Calculated properties

| Formula | Space group | System | Method | Remark | Result | measured |
|---|---|---|---|---|---|---|
| monoclinic CuNi4Co3 | P2/m | - | PBE | - | magnetic moment 1.0 μB/atom | - |
| trigonal MoCrN2 | P3m1 | - | MACE-MPA-0 (machine-learned potential) | without LO-TO splitting | highest zone-center phonon 588 cm-1 | - |
| 3C-SiC | F-43m | under biaxial strain of +0.5% in the (001) plane | GW (G0W0 from PBE) | - | calculated smallest direct gap 5.591 eV | unstrained SiC (cubic, F-43m): smallest direct gap = 6.0 eV (300 K) |
| trigonal ordered Mg0.25Cd0.25Zn0.5Te | P3m1 | - | SevenNet-l3i5 (machine-learned potential) | - | formation energy -0.6 eV/atom | - |
| tetragonal SiC3 | P-4m2 | under biaxial strain of +1.5% in the (001) plane | LDA | - | volume 8 Å³/atom | - |
| orthorhombic InBr | Cmcm | - | GLLB-SC | - | hole mass (harmonic mean over directions) 0.354 m_e | - |
| monoclinic Al2GaPAs2 | Cm | under biaxial strain of -2.25% in the (001) plane | PBE | - | electron effective mass 0.35 m_e | - |
| tetragonal V2LaPbO5 | P4/mmm | - | PBEsol | - | volume 12 Å³/atom | - |